ZrWCoSi2 [I-4m2]
functional: r²SCAN
remark: without LO-TO splitting
highest phonon wavenumber at q = 0 (without LO–TO splitting): 511 cm^-1

YZr3N4 [Cmmm]
functional: rMS-RPBEl
remark: doubtful: it includes the strain energy of another functional's geometry
formation energy from the elements: -1.63 eV per atom

Cu2B2STe2Se [C2]
functional: TPSSh
calculated Eg (direct): 1.511 eV

CaBi2O4 [R-3m]
functional: DD-r2SCANH
calculated Eg (direct): 4.174 eV

In2GaAlSb4 [Pm]
functional: DFT-LDA
lowest optical phonon frequency at Γ (imaginary shown as negative): 30.47 cm^-1

ZrPt2Zn [P4/mmm]
functional: HSE12s
volume: 16.3 Å^3/atom

alpha-germanium nitride, under uniaxial strain of -2.4% in the [11-20] direction
functional: MACE-MPA-0+D3(BJ) (machine-learned potential)
volume: 12.5 Å^3/atom

Ti2Ru [P-3m1]
functional: r²SCAN
ρ0λ averaged over transport directions: 13.03 10⁻¹⁶ Ω m²
in-plane ρ0 × λ (⊥ c): 12.68 10⁻¹⁶ Ω m²
ρλ product along [001]: 13.82 10⁻¹⁶ Ω m²

AgScSe2 [I-42d]
functional: DFT-LDA
remark: doubtful: it includes the strain energy of another functional's geometry
formation energy from the elements: -0.89 eV per atom

In2Al2As3P [R3m]
functional: r²SCAN
calculated Eg (direct): 1.208 eV

Sc3ZrCu2 [P4/mmm], under biaxial strain of -1.2% in the (001) plane
functional: HSE
near-Fermi-level density of states (DOS, window half-width ≈ 0.2 eV): 0.752 states/eV per atom
elastic strain energy: 2.561 meV atom⁻¹
average of the two in-plane principal stresses (tension taken as positive): -1.806 GPa

RbLi2AsBr6 [R-3], at the lattice parameters of RbLi2SbBr6
functional: PBE0
calculated band gap: 4.56 eV

HfMoNi2Ge4 [P4mm]
functional: r²SCAN
total magnetic moment per atom: 0.11 μB/atom

Ba2AgCuAs2 [P-6m2]
functional: MS1
formation energy from the elements: -0.82 eV per atom

Y2Ni2Te [P-6m2], +2% (0001) biaxial strain, out-of-plane dimension fixed
functional: SevenNet-0 (machine-learned potential)
lowest optical phonon frequency at Γ (imaginary shown as negative): 80.34 cm^-1

Ru2PtAg [Pmmm]
functional: PET-OMAD-S (machine-learned potential)
formation energy from the elements: 0.39 eV per atom